diamond(100)-(2×1), with one H on each dimer atom, after replacing 7.9 H per nm² by Cl, periodic surface cell, 1.01 nm² in area; r²SCAN+rVV10 (remark: from a provisional projection); mean Cl-C ICOHP for added Cl bonded to 1 C: -8.17 eV; ICOBI-derived mean bond order of Cl–C bonds formed by added Cl having 1 C in the first coordination shell: 0.96